DFT results

According to DFT-LDA, an isolated sheet of ZrSSe (P3m1, no. 156) (layer count 3) has a cleavage energy E_cl of 0.27 J m⁻².
At the PET-OMAD-S+D3(BJ) (machine-learned potential) level, an isolated sheet of Sn3PbO4 (P4mm, no. 99) (layer count 3) shows a cleavage energy E_cl of 0.87 J m⁻².
At the BLYP+D3 level, an isolated sheet of SnSSe (P3m1, no. 156) (layer count 2) shows a cleavage energy E_cl of 0.43 J m⁻².
At the PBE+D3(BJ) level, an isolated sheet of MoSeTe (P3m1, no. 156) (1 ML) shows a cleavage energy E_cl of 0.60 J m⁻².
According to PET-MAD-S 1.6+D3(BJ) (machine-learned potential), an isolated sheet of Al2MgH8 (P-3m1, no. 164) (layer count 2) has a cleavage energy E_cl of 0.42 J m⁻².
According to PBE+D3(BJ), an isolated sheet of 1T-TiSe2 (layer count 2) has a cleavage energy E_cl of 0.60 J m⁻².
At the rev-vdW-DF2 level, an isolated sheet of rhombohedral GeSe (layer count 2) shows a cleavage energy E_cl of 0.72 J m⁻².
According to PBE+D3(BJ), an isolated sheet of GaInSe2 (P6_3mc, no. 186) (1 ML) has a cleavage energy E_cl of 0.30 J m⁻².
At the PET-OMAD-S+D3(BJ) (machine-learned potential) level, an isolated sheet of Sn2S3Se (Cm, no. 8) (1 ML) shows a cleavage energy E_cl of 0.51 J m⁻².
At the rev-vdW-DF2 level, an isolated sheet of MnPSe3 (R-3, no. 148) (1 ML) (remark: not the ground state) shows a cleavage energy E_cl of 0.30 J m⁻².
According to PET-OMAD-S+D3(BJ) (machine-learned potential), an isolated sheet of As2Se3 (C2/m, no. 12) (1 ML) has a cleavage energy E_cl of 0.81 J m⁻².
According to PBE+D3(BJ), an isolated sheet of W2S3Se (Pm, no. 6) (1 ML) has a cleavage energy E_cl of 0.54 J m⁻².
According to DFT-LDA, a sheet of PbBrI (P3m1) (1 layer) has a cleavage energy E_cl of 0.13 J m⁻².
According to PET-MAD-S 1.6+D3(BJ) (machine-learned potential), a sheet of WMoS4 (Cm) (2 layers) has a cleavage energy E_cl of 0.54 J m⁻².
According to rev-vdW-DF2, a sheet of 2H-WS2 (P63/mmc) (1 layer) has a cleavage energy E_cl of 0.38 J m⁻².
According to PBE+D3(BJ), a sheet of WSSe (P-3m1) (3 layers) has a cleavage energy E_cl of 0.60 J m⁻².